DFT results

[HSE] ordered Ga₀.₁₂₅Al₀.₈₇₅P (P3m1), neutral missing P atom (V(P)) (site 4 of 8), 64-atom supercell: computed gap between filled and empty levels = 0.000 eV
[r²SCAN] Gd3CoAlS7 (P63), neutral Co-on-Gd antisite, 24-atom cell, from the pure elements (remark: doubtful: it includes the strain energy of another functional's geometry): formation energy = 5.68 eV
[PET-OMAD-S (machine-learned potential)] In₆N₅As (P31m), neutral missing In atom (V(In)) (site 3 of 3), 36 atoms per supercell, pure elements as reference: formation energy = 2.98 eV
[HSE] Sr₃Cu₄As₄ (P3̄m1), neutral missing As atom (V(As)) (3-fold site), 33-atom supercell: density of states within about 0.4 eV of the Fermi level = 0.313 states/eV per atom